At the PET-OMat-S (machine-learned potential) level, the (100) surface plane of ordered In0.2Al0.8Sb [I-4] (19.7 Å film) shows a surface energy of 0.8 J/m2.
At the PBEsol level, the (110) surface plane of TiVZn4 intermetallic [P4/mmm] (5.8 Å film) shows a surface energy of 1.8 J/m2.